DFT results

phosphorus(III) oxide [No. 4] was studied in r²SCAN+rVV10, where its calculated least direct gap equals 3.34 eV.